Calculated properties

compound & symmetry & functional & remark & result \\
\hline
monoclinic La₃Co₂Sn₃ & C2/m & DFT-r2SCAN & - & elastic constant (C11) 92.8 GPa; elastic constant (C12) 55.6 GPa; elastic constant (C13) 22.1 GPa; elastic constant (C22) 135 GPa; elastic constant (C23) 47.4 GPa; elastic constant (C33) 111 GPa \\
orthorhombic CaAgAl & Imma & DFT-r2SCAN & metallic, and in good metals electrons carry most of the heat & bulk over shear modulus 1.65; longitudinal sound speed 5.01 km/s; transverse sound speed 2.90 km/s; mean sound speed 3.22 km/s; Debye temperature 347 K; minimum lattice thermal conductivity 0.79 W/(m K) \\
monoclinic KTcCl₃ & C2/c & r2SCAN+rVV10 & - & elastic constant (C44) 11.6 GPa; elastic constant (C55) 13.1 GPa; elastic constant (C66) 11.7 GPa; elastic constant (C15) 0.1 GPa; elastic constant (C25) 9.3 GPa; elastic constant (C35) 8.5 GPa \\
YMoC2 & Pnma & DFT-r2SCAN & - & shear modulus 111 GPa; Young's modulus 283 GPa; Poisson ratio 0.27; density 6.66 g/cm³; hydrostatic bulk modulus 204 GPa; universal anisotropy index 0.12 \\
orthorhombic Mo₃B₂ & Immm & DFT-r2SCAN & - & mean Bader basin volume (Mo) 13.5 Å³; mean Bader basin volume (B) 8.7 Å³ \\
monoclinic Rb₂LiNbCl₆ & C2/m & r2SCAN+rVV10 & - & field gradient Vzz (Li) 0.017 ×10²¹ V/m²; field gradient's asymmetry (Li) 0.89; quadrupole coupling size (Li) 0.017 MHz; highest NQR line (Li) 0.009 MHz \\
triclinic C₁₇H₁₂ClNO₂ & P1̄ & r2SCAN+rVV10 & - & energy above hull 235 meV/atom; cohesive energy 5.31 eV/atom; density 1.55 g/cm³ \\
hexagonal MgAgAu₆ & P6̄m2 & DFT-r2SCAN & - & resistivity times mean free path along worst axis 10.6 ×10⁻¹⁶ Ω m² \\
tetragonal BaAu₄Zn₂ & I4/mmm & DFT-r2SCAN & - & colour CIELAB (L*) 84; colour CIELAB (a*) -3; colour CIELAB (b*) 1; colour CIELAB (C*) 3 \\
KIn2F8 & C2/m & DFT-HSE06 & - & sizes of the largest moments within atomic spheres (F) 0.48 μB \\
cubic SrAg₄Sn & F4̄3m & DFT-r2SCAN & - & mean Bader basin volume (Sr) 18.1 Å³; mean Bader basin volume (Ag) 20.4 Å³; mean Bader basin volume (Sn) 29.3 Å³ \\
monoclinic BaSrCaWO₆ & Cm & DFT-r2SCAN & - & quadrupole coupling size (Sr) 23.0 MHz; highest NQR line (Sr) 3.80 MHz; field gradient Vzz (Ca) -0.77 ×10²¹ V/m²; field gradient's asymmetry (Ca) 0.49; quadrupole coupling size (Ca) 0.759 MHz; highest NQR line (Ca) 0.159 MHz \\